formula, space group, functional, conduction-band density-of-states effective mass [m_e], conduction band effective density of states Nc at room temperature [cm^-3], ΔE to next CB [eV], effective mass of a hole (m*h) [m_e], valence-band density-of-states effective mass [m_e], Nv at room temperature [cm^-3]
Sr4CoNbO8, Cmmm, r2SCAN+U, 1.9, 6.7e+19, 0.47, 1.9, 3.2, 1.4e+20